We ran r2SCAN, for the best-conducting or the mean polarisation on chromium monoboride (space group Cmcm, No. 63) (remark: above a zero of ε1 at 2.40 eV that is too damped to count) and found that its energy of the first plasmon for the polarisation of highest conductivity or averaged over polarisations is 10.52 eV.
When Sc3KSe4 (space group R-3m, No. 166) (spin-orbit: if heavy) is calculated with anisotropic Eliashberg theory in r2SCAN, the r2SCAN superconducting critical temperature from the anisotropic Eliashberg equations with any spin–orbit coupling (SOC) correction applied is 5.7 K.
We ran AMSET without the carriers' screening of phonons (r2SCAN's bands fitted to HSE06's, with spin-orbit coupling) on ZnCd4Se5 (space group R3m, No. 160) and found that its ratio of POP to total scattering rate for electrons in the pristine crystal at T = 600 K is 97 %, its AMSET n-type PF_best/PF_worst at 600 K and the optimal doping for the best axis is 1.0, its peak n-type thermoelectric power factor S²σ at 600 K along the most favorable axis, from AMSET is 4.0 μW/(cm K²), its electrical conductivity at an electron concentration of 10¹⁹ cm⁻³ and 600 K (AMSET) is 194 S/cm and its AMSET carrier mobility at an n-type doping level of 10¹⁹ cm⁻³ and T = 600 K is 121 cm²/(V s).
We ran r2SCAN on Mg8Au6Al (space group R-3) and found that its magnetization M is 0.00 μB/atom.